Calculated properties

Compound & Symmetry & Case & Functional & Interatomic separation r(Al-O) for the 3 O atoms closest to Al [Å] & Al–O bond-stretching force constant (3 nearest O neighbours) [eV/Å²] & Interatomic distance r between Al and its 4th–6th closest O atoms [Å] & Bond-stretching force constant k between Al and its 4th through 6th closest O atoms [eV/Å²] \\
\hline
rhombohedral ZnInGaO4 & R3m, No. 160 & aluminum incorporated on the indium sublattice, ordered cell, neutral defect & DFT-r2SCAN & 1.98 & 1.5 & 2.00 & 0.7 \\